{"compound": "NTi2", "space_group": "No. 136", "system": "V_Ti–He complex, He next to 3 N", "method": "r2SCAN", "remark": "rough, from a coarse k-mesh", "relaxation volume ΔV_rel [Å³]": 0.6}
{"compound": "HfZrO4", "space_group": "Pc", "system": "C on O's site next to Sr on Hf's site, an ordered alloy, in its lowest form at each charge", "method": "HSE06", "remark": "not checked against measurements", "charge-state -1 relaxation volume, Fermi level pinned to the valence band edge [Å³]": 16.9, "defect relaxation volume in charge state -1 at E_F = E_CBM [Å³]": 15.2}
{"compound": "sapphire (Al2O3)", "system": "zinc incorporated on the aluminum sublattice next to zinc incorporated on the aluminum sublattice, in its lowest form at each charge", "method": "HSE06", "remark": "not checked against measurements", "defect relaxation volume for q = 0 [Å³]": 10.2}
{"compound": "rhombohedral perovskite AlLaO3", "system": "tin incorporated on the aluminum sublattice, in its lowest form at each charge", "method": "r2SCAN", "remark": "rough, as the host's stress is far from linear; not checked against measurements", "charge-state +1 relaxation volume, Fermi level pinned to the valence band edge [Å³]": 13.6, "defect relaxation volume in charge state +1 at E_F = E_CBM [Å³]": 12.6, "strain derivative of the defect formation energy, dE_f/dε, for biaxial tension in the (001) plane, q = +1, E_F at the VBM [meV/%]": -286, "formation energy change per unit tensile strain under [100] uniaxial stress, q = +1, E_F at the valence band maximum [meV/%]": -64}